Q: What does HISS give for V_O + 2 F near the a-HfO2/a-In2O3 interface (1.0 angstroms inside the HfO2 (amorphous) from interface 1) (remark: one site in one model; a lower structure may be missing; not checked against measurements)?
A: The Eb relative to 2 free F atoms (positive if bound), EF at the VBM of a-In2O3 is 4.01 eV, the binding energy of 2 F relative to free atoms (positive = bound), with the Fermi level at midgap of amorphous In2O3 is 6.97 eV and the binding energy of 2 F relative to free atoms (positive = bound), with the Fermi level at the conduction band minimum of amorphous In2O3 is 9.93 eV.

Task: estimate the HISS result for V_O + 2 F near the a-HfO2/a-InGaZn4O7 interface (1.0 angstroms inside the HfO2 (amorphous) from interface 1) (remark: one site in one model; not checked against measurements).
Answer: total binding energy with respect to 2 isolated F atoms (positive = stable), with the charge state held at 0 11.46 eV

Task: estimate the DFT-r2SCAN result for V_O + 2 F near the a-HfO2/a-InGaZnO4 interface (0.0 angstroms inside the HfO2 (amorphous) from interface 1) (remark: one site in one model; includes a wider rearrangement of the stack; not checked against measurements).
Answer: total binding energy with respect to 2 isolated F atoms (positive = stable), with the charge state held at +1 9.74 eV and total binding energy with respect to 2 isolated F atoms (positive = stable), with the charge state held at 0 9.88 eV

Task: estimate the HSE06+D3(BJ) result for a Se vacancy with added 2 F near the interface of amorphous HfO2 on monolayer WSe2 (d = 1.6 Å from interface 1 into ML WSe2) (remark: one site in one model; not checked against measurements).
Answer: total binding energy with respect to 2 isolated F atoms (positive = stable), with the charge state held at 0 9.33 eV, total binding energy with respect to 2 isolated F atoms (positive = stable), with the charge state held at -1 9.47 eV, total binding energy with respect to 2 isolated F atoms (positive = stable), with the charge state held at -2 9.54 eV, binding energy (positive if bound) relative to 2 free F atoms (Fermi level at the VBM of monolayer WSe2) 9.33 eV, binding energy (positive if bound) relative to 2 free F atoms (Fermi level at mid-gap of monolayer WSe2) 9.33 eV and binding energy (positive if bound) relative to 2 free F atoms (Fermi level at the CBM of monolayer WSe2) 9.54 eV

Task: estimate the HISS result for V_O + 2 F near the a-Al2O3/a-InGaZnO4 interface (1.6 angstroms inside the InGaZnO4 (amorphous) from interface 2) (remark: one site in one model; includes a wider rearrangement of the stack; a lower structure may be missing; not checked against measurements).
Answer: Eb relative to 2 free F atoms (positive if bound), EF at the VBM of a-InGaZnO4 2.20 eV and binding energy of 2 F relative to free atoms (positive = bound), with the Fermi level at midgap of amorphous InGaZnO4 5.75 eV

Q: What does DFT-r2SCAN give for V_O + 2 F near the a-Al2O3/a-In3GaZn2O8 interface (0.4 angstroms inside the Al2O3 (amorphous) from interface 1) (remark: one site in one model; not checked against measurements)?
A: The total binding energy with respect to 2 isolated F atoms (positive = stable), with the charge state held at 0 is 11.96 eV.

Task: estimate the DFT-HSE06 result for V_O + 2 F near the a-Al2O3/a-InGaZn4O7 interface (1.9 angstroms inside the Al2O3 (amorphous) from interface 1) (remark: one site in one model; a lower structure may be missing; not checked against measurements).
Answer: total binding energy with respect to 2 isolated F atoms (positive = stable), with the charge state held at +2 5.09 eV, Eb relative to 2 free F atoms (positive if bound), EF at the VBM of a-InGaZn4O7 5.09 eV, binding energy of 2 F relative to free atoms (positive = bound), with the Fermi level at midgap of amorphous InGaZn4O7 6.51 eV and binding energy of 2 F relative to free atoms (positive = bound), with the Fermi level at the conduction band minimum of amorphous InGaZn4O7 8.98 eV

Q: What does DFT-HSE06 give for a V_O–2F complex near the a-SiO2/a-InGaZnO4 interface in model 2 (6.6 angstroms inside the InGaZnO4 (amorphous) from interface 1) (remark: one site in one model; not checked against measurements)?
A: The total binding energy with respect to 2 isolated F atoms (positive = stable), with the charge state held at 0 is 9.90 eV and the binding energy of 2 F relative to free atoms (positive = bound), with the Fermi level at the conduction band minimum of amorphous InGaZnO4 is 9.90 eV.

Task: estimate the DFT-r2SCAN result for a regular Si-Si bond with added 2 F near the interface of SiO2 on Si(001) (model 2) (in the silicon, 1.9 Å away from interface 1) (remark: one site in one model; the defect moves or rebonds away from this site; not checked against measurements).
Answer: total binding energy with respect to 2 isolated F atoms (positive = stable), with the charge state held at +1 8.27 eV

Q: What does DFT-HSE06 give for an O vacancy plus 2 extra F atoms near the interface between (001)-oriented bixbyite In2O3 and an amorphous Al2O3 overlayer (0.0 Å inside the bixbyite In2O3 layer, measured from interface 1) (remark: one site in one model; not checked against measurements)?
A: The total binding energy with respect to 2 isolated F atoms (positive = stable), with the charge state held at 0 is 10.12 eV, the binding energy (positive if bound) relative to 2 free F atoms (Fermi level at the VBM of bixbyite In2O3) is 5.52 eV, the binding energy (positive if bound) relative to 2 free F atoms (Fermi level at mid-gap of bixbyite In2O3) is 8.12 eV and the binding energy (positive if bound) relative to 2 free F atoms (Fermi level at the CBM of bixbyite In2O3) is 10.12 eV.

Task: estimate the DFT-r2SCAN result for an O vacancy with added 2 F near the interface of amorphous HfO2 on amorphous InGa3Zn2O8 (0.1 Å into the amorphous HfO2 from interface 2) (remark: one site in one model; the defect moves or rebonds away from this site; a lower structure may be missing; includes a wider rearrangement of the stack; not checked against measurements).
Answer: Eb relative to 2 free F atoms (positive if bound), EF at the VBM of a-InGa3Zn2O8 5.45 eV

Task: estimate the DFT-HSE06 result for V_O + 2 F near the a-HfO2/a-In3GaZn2O8 interface (0.1 angstroms inside the HfO2 (amorphous) from interface 1) (remark: one site in one model; not checked against measurements).
Answer: total binding energy with respect to 2 isolated F atoms (positive = stable), with the charge state held at 0 10.99 eV

Task: estimate the HISS result for V_O + 2 F near the a-HfO2/a-SiO2 interface (0.3 angstroms inside the HfO2 (amorphous) from interface 1) (remark: one site in one model; not checked against measurements).
Answer: total binding energy with respect to 2 isolated F atoms (positive = stable), with the charge state held at 0 10.98 eV and binding energy of 2 F relative to free atoms (positive = bound), with the Fermi level at the conduction band minimum of amorphous HfO2 10.98 eV

Task: estimate the DFT-r2SCAN result for V_O + 2 F near the a-Al2O3/a-SiO2 interface (0.6 angstroms inside the Al2O3 (amorphous) from interface 1) (remark: one site in one model; not checked against measurements).
Answer: total binding energy with respect to 2 isolated F atoms (positive = stable), with the charge state held at 0 10.92 eV, binding energy of 2 F relative to free atoms (positive = bound), with the Fermi level at midgap of amorphous Al2O3 10.92 eV and binding energy of 2 F relative to free atoms (positive = bound), with the Fermi level at the conduction band minimum of amorphous Al2O3 10.92 eV

Task: estimate the HISS result for an O vacancy with added 2 F near the interface of Al2O3 on GaN(0001) (GaN(0001)/a-Al2O3, Ga face, interface 1, distance 0.8 Å into a-Al2O3) (remark: one site in one model; a lower structure may be missing; not checked against measurements).
Answer: binding energy (positive if bound) relative to 2 free F atoms (Fermi level at the VBM of GaN) 5.84 eV and binding energy (positive if bound) relative to 2 free F atoms (Fermi level at mid-gap of GaN) 9.90 eV

Task: estimate the DFT-r2SCAN result for an N vacancy with added 2 F near the interface of Si3N4 on Si(001) (in the silicon, 0.1 Å away from interface 1) (remark: one site in one model; not checked against measurements).
Answer: total binding energy with respect to 2 isolated F atoms (positive = stable), with the charge state held at +1 11.52 eV, total binding energy with respect to 2 isolated F atoms (positive = stable), with the charge state held at 0 11.21 eV, total binding energy with respect to 2 isolated F atoms (positive = stable), with the charge state held at -1 10.74 eV, binding energy (positive if bound) relative to 2 free F atoms (Fermi level at the VBM of Si) 11.52 eV, binding energy (positive if bound) relative to 2 free F atoms (Fermi level at mid-gap of Si) 11.24 eV and binding energy (positive if bound) relative to 2 free F atoms (Fermi level at the CBM of Si) 11.01 eV